## gaseous GeH3(SMe), name: (methanethiolato)germane
ωB97M-V//ωB97X-D3(BJ) results
remark: not checked against measurements
vertical ionization energy: 8.98 eV
adiabatic ionization energy: 8.71 eV

## gaseous hmds, name: bis(trimethylsilyl)aminyl radical
r²SCAN-D4//ωB97X-D3(BJ) results
remark: not checked against measurements
vertical ionization energy: 8.14 eV
adiabatic ionization energy (the cation is rearranged): 5.78 eV
vertical electron affinity: 1.86 eV
anion vertical detachment energy: 2.86 eV

## gaseous SnHMe2, name: hydridodimethyltin
B2GP-PLYP-D3(BJ)//ωB97X-D3(BJ) results
remark: not checked against measurements
vertical ionization energy: 7.49 eV
adiabatic ionization energy: 6.64 eV
vertical electron affinity: 0.94 eV
adiabatic electron affinity: 1.59 eV
anion vertical detachment energy: 2.01 eV

## gaseous SiF3(OSiH3), name: trifluoro(siloxy)silane
r²SCAN-D4//ωB97X-D3(BJ) results
remark: not checked against measurements
vertical ionization energy: 11.77 eV
adiabatic ionization energy: 10.96 eV

## gaseous Si(nPr)(OMe), name: methoxo(propyl)silicon
r²SCAN-D4//ωB97X-D3(BJ) results
remark: not checked against measurements
vertical ionization energy: 7.81 eV
adiabatic ionization energy: 7.36 eV
adiabatic electron affinity: 0.38 eV
anion vertical detachment energy: 0.56 eV

## gaseous PO, name: phosphorus monoxide
r²SCAN-D4//ωB97X-D3(BJ) results
remark: not checked against measurements
vertical ionization energy: 8.67 eV
adiabatic ionization energy: 8.61 eV
vertical electron affinity: 1.19 eV
adiabatic electron affinity: 1.31 eV
anion vertical detachment energy: 1.38 eV

## gaseous SO2Br, name: bromodioxosulfur
B2GP-PLYP-D3(BJ)//ωB97X-D3(BJ) results
remark: not checked against measurements
vertical ionization energy: 10.64 eV
adiabatic ionization energy (the cation is rearranged): 9.73 eV
vertical electron affinity: 3.29 eV
adiabatic electron affinity: 4.15 eV
anion vertical detachment energy: 4.32 eV

## gaseous InF2, name: indium difluoride
r²SCAN-D4//ωB97X-D3(BJ) results
remark: not checked against measurements
vertical ionization energy: 10.13 eV
adiabatic ionization energy: 9.09 eV
vertical electron affinity: 2.61 eV
adiabatic electron affinity: 3.03 eV
anion vertical detachment energy: 3.33 eV

## gaseous SnH3(SiMe3), name: trihydrido(trimethylsilyl)tin
r²SCAN-D4//ωB97X-D3(BJ) results
remark: not checked against measurements
vertical ionization energy: 8.88 eV
adiabatic ionization energy: 8.01 eV

## gaseous MnCp(OH), name: (cyclopentadienyl)(hydroxo)manganese
B2GP-PLYP-D3(BJ)//ωB97X-D3(BJ) results
remark: not checked against measurements
vertical ionization energy: 8.17 eV

## gaseous PH(OH), name: hydrido(hydroxo)phosphorus
B2GP-PLYP-D3(BJ)//ωB97X-D3(BJ) results
remark: not checked against measurements
vertical ionization energy: 8.45 eV
adiabatic ionization energy: 8.31 eV
vertical electron affinity: 0.29 eV
adiabatic electron affinity: 0.62 eV
anion vertical detachment energy: 0.91 eV

## gaseous SeHEt, name: ethylhydridoselenium
PBE0-D3(BJ)//ωB97X-D3(BJ) results
vertical ionization energy: 8.74 eV

## gaseous TaF4Cl, name: chlorotetrafluorotantalum
PBE0-D3(BJ)//ωB97X-D3(BJ) results
remark: not checked against measurements
vertical ionization energy: 12.87 eV
adiabatic ionization energy: 11.29 eV
vertical electron affinity: 0.88 eV
adiabatic electron affinity: 1.40 eV
anion vertical detachment energy: 2.15 eV

## gaseous TiH2F, name: fluorodihydridotitanium
ωB97M-V//ωB97X-D3(BJ) results
remark: not checked against measurements; an electronic state is unsure
vertical ionization energy: 9.19 eV
adiabatic ionization energy (the cation is rearranged): 7.50 eV
vertical electron affinity: 0.88 eV
adiabatic electron affinity: 1.17 eV

## gaseous Pt(PF3)2, name: bis(trifluorophosphine)platinum
r²SCAN-D4//ωB97X-D3(BJ) results
remark: not checked against measurements
vertical ionization energy: 9.25 eV
adiabatic ionization energy: 8.71 eV
vertical electron affinity: 0.81 eV
adiabatic electron affinity: 1.24 eV
anion vertical detachment energy: 1.54 eV

## gaseous TaMe2, name: dimethyltantalum
CCSD(T)//ωB97X-D3(BJ) results
remark: not checked against measurements; spin-contaminated
vertical ionization energy: 6.79 eV
adiabatic ionization energy: 6.67 eV
vertical electron affinity: 0.51 eV